Mg2CdZnO4 (space group P3m1), P3m1 order with 10% unlike pairs / PBEsol / density: 4.673 g/cm³ / mean distance to the nearest neighbour: 1.993 Å / lattice constant a: 3.321 Å / lattice constant c: 21.61 Å